Q: What does harmonic transition-state theory on optB88-vdW//rev-vdW-DF2 give for the reaction Rh(CH2CCH2)* → Rh* + CH2CCH2* on Si-terminated MnP-type RhSi(011) (axes b < a < c) (remark: the same calculation in rev-vdW-DF2 missed its lab check on barriers; a much lower path may exist)?
A: The decadic logarithm of the forward rate coefficient in s⁻¹ at 200 °C is 1.1, the decadic logarithm of the forward rate coefficient in s⁻¹ at 300 °C is 3.3, the decadic logarithm of the forward rate coefficient in s⁻¹ at 400 °C is 4.8 and the common logarithm of the rate constant of the back reaction in s⁻¹ per site, at 300 °C and unit coverages is 7.5.

Q: What does harmonic transition-state theory on optB88-vdW//rev-vdW-DF2 give for the reaction SiClF* → SiCl* + F* on Si-terminated hexagonal MoSi2(10-11) (remark: the same calculation in rev-vdW-DF2 missed its lab check on barriers)?
A: The decadic logarithm of the forward rate coefficient in s⁻¹ at 200 °C is 7.9, the decadic logarithm of the forward rate coefficient in s⁻¹ at 300 °C is 8.6, the decadic logarithm of the forward rate coefficient in s⁻¹ at 400 °C is 9.1 and the common logarithm of the rate constant of the back reaction in s⁻¹ per site, at 300 °C and unit coverages is 8.8.

Task: estimate the harmonic transition-state theory on optB88-vdW//rev-vdW-DF2 result for the reaction H2* + Cl* → HCl* + H* on Mo/N-terminated β-Mo2N(001) (remark: the same calculation in rev-vdW-DF2 missed its lab check on barriers).
Answer: log10 k_fwd (s⁻¹ per site, unit coverages) at 200 °C -3.3, log10 k_fwd (s⁻¹ per site, unit coverages) at 300 °C -0.3, log10 k_fwd (s⁻¹ per site, unit coverages) at 400 °C 1.9 and common logarithm of the rate constant of the back reaction in s⁻¹ per site, at 300 °C and unit coverages 12.6

Q: What does harmonic transition-state theory on optB88-vdW//rev-vdW-DF2 give for cyclo[C(CHCH)CHCHCHCHCH]* → cyclo[C(CHCH)CCHCHCHCH]* + H* on Ru(10-15) (remark: the same calculation in rev-vdW-DF2 missed its lab check on barriers)?
A: The decadic logarithm of the forward rate coefficient in s⁻¹ at 200 °C is 5.7, the decadic logarithm of the forward rate coefficient in s⁻¹ at 300 °C is 7.1, the decadic logarithm of the forward rate coefficient in s⁻¹ at 400 °C is 8.0 and the common logarithm of the rate constant of the back reaction in s⁻¹ per site, at 300 °C and unit coverages is 5.6.

Task: estimate the harmonic transition-state theory on rev-vdW-DF2 result for the reaction AlHF* → AlF* + H* on Al-terminated RuAl(100) (remark: this method missed its lab check on barriers).
Answer: decadic logarithm of the forward rate coefficient in s⁻¹ at 200 °C 5.0, decadic logarithm of the forward rate coefficient in s⁻¹ at 300 °C 6.4, decadic logarithm of the forward rate coefficient in s⁻¹ at 400 °C 7.4 and common logarithm of the rate constant of the back reaction in s⁻¹ per site, at 300 °C and unit coverages 10.9

Task: estimate the harmonic transition-state theory on optB88-vdW//rev-vdW-DF2 result for the elementary step CHCHCHCCH* + * → CHCHCH* + CHC* on Si-terminated NiSi2(111) (remark: the same calculation in rev-vdW-DF2 missed its lab check on barriers).
Answer: decadic logarithm of the forward rate coefficient in s⁻¹ at 200 °C 1.5, decadic logarithm of the forward rate coefficient in s⁻¹ at 300 °C 3.7, decadic logarithm of the forward rate coefficient in s⁻¹ at 400 °C 5.2 and common logarithm of the rate constant of the back reaction in s⁻¹ per site, at 300 °C and unit coverages 8.8

Q: What does harmonic transition-state theory on rev-vdW-DF2 give for dissociation of adsorbed SiBr3N(CH3)2 into SiBr2N(CH3)2* and Br* on Si-terminated t-WSi2(112) (tetragonal) (remark: this method missed its lab check on barriers)?
A: The decadic logarithm of the forward rate coefficient in s⁻¹ at 200 °C is 7.3, the decadic logarithm of the forward rate coefficient in s⁻¹ at 300 °C is 8.3, the decadic logarithm of the forward rate coefficient in s⁻¹ at 400 °C is 9.0, the common logarithm of the rate constant of the back reaction in s⁻¹ per site, at 300 °C and unit coverages is -6.2 and the log10 of the reactive sticking coefficient at 300 °C is -2.1.

Task: estimate the harmonic transition-state theory on rev-vdW-DF2 result for the bond-breaking step that turns adsorbed CH3CHCHC into adsorbed CH2CHCHC plus hydrogen adatom on Co/Si-terminated CoSi(100) (remark: this method missed its lab check on barriers).
Answer: decadic logarithm of the forward rate coefficient in s⁻¹ at 200 °C 3.1, decadic logarithm of the forward rate coefficient in s⁻¹ at 300 °C 4.8, decadic logarithm of the forward rate coefficient in s⁻¹ at 400 °C 5.9 and common logarithm of the rate constant of the back reaction in s⁻¹ per site, at 300 °C and unit coverages 7.1

Q: What does harmonic transition-state theory on rev-vdW-DF2 give for the reaction WH(Cp)* → WH* + (Cp)* on W(110) (remark: this method missed its lab check on barriers)?
A: The decadic logarithm of the forward rate coefficient in s⁻¹ at 200 °C is 6.8, the decadic logarithm of the forward rate coefficient in s⁻¹ at 300 °C is 7.7, the decadic logarithm of the forward rate coefficient in s⁻¹ at 400 °C is 8.4 and the common logarithm of the rate constant of the back reaction in s⁻¹ per site, at 300 °C and unit coverages is 11.1.

Task: estimate the harmonic transition-state theory on rev-vdW-DF2 result for cleavage of oxygen from surface-bound CH3CCHC(CH3)O, with CH3CCHCCH3 and O both staying adsorbed, on θ-CuAl2(001) terminated by aluminum (remark: this method missed its lab check on barriers).
Answer: decadic logarithm of the forward rate coefficient in s⁻¹ at 200 °C 10.3, decadic logarithm of the forward rate coefficient in s⁻¹ at 300 °C 10.8, decadic logarithm of the forward rate coefficient in s⁻¹ at 400 °C 11.2 and common logarithm of the rate constant of the back reaction in s⁻¹ per site, at 300 °C and unit coverages -0.9

Task: estimate the harmonic transition-state theory on optB88-vdW//rev-vdW-DF2 result for the reaction Al(CH3)2I* → Al(CH3)2* + I* on Cu(111) (remark: the same calculation in rev-vdW-DF2 missed its lab check on barriers; no saddle was found on the path).
Answer: decadic logarithm of the forward rate coefficient in s⁻¹ at 200 °C 12.7, decadic logarithm of the forward rate coefficient in s⁻¹ at 300 °C 13.1, decadic logarithm of the forward rate coefficient in s⁻¹ at 400 °C 13.1, common logarithm of the rate constant of the back reaction in s⁻¹ per site, at 300 °C and unit coverages 13.1 and log10 of the reactive sticking coefficient at 300 °C 0.0

Q: What does harmonic transition-state theory on optB88-vdW//rev-vdW-DF2 give for the reaction cyclo[C(C)CCHCHCH]* → cyclo[CCCHCHCH]* + C* on Al/Ni-terminated NiAl(110) (remark: the same calculation in rev-vdW-DF2 missed its lab check on barriers)?
A: The decadic logarithm of the forward rate coefficient in s⁻¹ at 200 °C is 3.7, the decadic logarithm of the forward rate coefficient in s⁻¹ at 300 °C is 5.4, the decadic logarithm of the forward rate coefficient in s⁻¹ at 400 °C is 6.5 and the common logarithm of the rate constant of the back reaction in s⁻¹ per site, at 300 °C and unit coverages is 6.1.

Task: estimate the harmonic transition-state theory on rev-vdW-DF2 result for the elementary step Al(CH3)3F* + * → Al(CH3)2F* + CH3* on Al-terminated Al3Ti(110) (remark: this method missed its lab check on barriers).
Answer: decadic logarithm of the forward rate coefficient in s⁻¹ at 200 °C 9.9, decadic logarithm of the forward rate coefficient in s⁻¹ at 300 °C 10.3, decadic logarithm of the forward rate coefficient in s⁻¹ at 400 °C 10.7 and common logarithm of the rate constant of the back reaction in s⁻¹ per site, at 300 °C and unit coverages 6.5

Task: estimate the harmonic transition-state theory on rev-vdW-DF2 result for the elementary step SiI2N(CH3)2* + * → N(CH3)2* + SiI2* on Si-terminated NbSi2(10-12) (remark: this method missed its lab check on barriers).
Answer: decadic logarithm of the forward rate coefficient in s⁻¹ at 200 °C 7.9, decadic logarithm of the forward rate coefficient in s⁻¹ at 300 °C 8.8 and decadic logarithm of the forward rate coefficient in s⁻¹ at 400 °C 9.5

Q: What does harmonic transition-state theory on optB88-vdW//rev-vdW-DF2 give for BBB* → B2* + B* on Ir(111) (remark: the same calculation in rev-vdW-DF2 missed its lab check on barriers)?
A: The decadic logarithm of the forward rate coefficient in s⁻¹ at 200 °C is 6.1, the decadic logarithm of the forward rate coefficient in s⁻¹ at 300 °C is 7.3, the decadic logarithm of the forward rate coefficient in s⁻¹ at 400 °C is 8.2 and the common logarithm of the rate constant of the back reaction in s⁻¹ per site, at 300 °C and unit coverages is 6.1.

Task: estimate the harmonic transition-state theory on rev-vdW-DF2 result for the reaction Mo((CH3)3CN)2Cl2* + Zn(C2H5)2* → Mo((CH3)3CN)2Cl* + Zn(C2H5)2Cl* on Mo(110) (remark: this method missed its lab check on barriers; close to its periodic image, so may depend on the cell's size; the barrier may be far too high, as the path may not begin at the reactant's lowest pose; only an estimate, as no saddle converged; a reactant or product has no intact minimum).
Answer: log10 k_fwd (s⁻¹ per site, unit coverages) at 200 °C -1.5, log10 k_fwd (s⁻¹ per site, unit coverages) at 300 °C 0.7 and log10 k_fwd (s⁻¹ per site, unit coverages) at 400 °C 2.2